Simulation summary

Q: What does HLE16 give for C16N8H48Br3Cl (space group P1, #1)?
A: The ε∞ (isotropic average) is 2.274 and the directionally averaged long-wavelength refractive index is 1.508.

Q: What does PBEsol give for a Mg-on-Si substitution in β-silicon carbide (on 1 of 27 sublattice sites)?
A: The energy of substitution is 4.42 eV.

Task: estimate the PBEsol result for the Zr2N2Te(11-20) surface (space group P6_3/mmc, #194) (5.5 Å slab).
Answer: electron affinity χ 4.64 eV

Q: What does r²SCAN give for a neutral missing Te atom (site 1 of 3) in Ca4MgTe5 (space group R-3m, #166) (supercell of 30 atoms)?
A: The average displacement of first-nearest-neighbor atoms away from the defect site is -0.085 angstrom and the greatest distance moved by any host atom is 0.085 angstrom.

Task: estimate the r2SCAN+D3(BJ) result for Be substituting for Se (site 1 of 2) in GaSe (space group P-6m2) (1 in 16) (remark: doubtful).
Answer: energy of substitution 4.33 eV

Q: What does HSE06 give for the (010) surface of CsH2N (space group P21/m) (10.4 Å film)?
A: The surface energy γ is 0.12 J/m².

Q: What does r²SCAN give for the HfSe(100) surface (space group I4_1md, #109) (8.8 Å slab)?
A: The mean distance to the closest neighbouring atom is 2.657 angstrom, the height difference between the highest and lowest nuclei in the film is 7.472 angstrom and the closest atom–atom distance is 2.537 angstrom.

Task: estimate the vdW-DF-cx result for a sheet of W2S3Se (space group P21/m) (2 layers).
Answer: calculated minimum direct energy gap 1.735 eV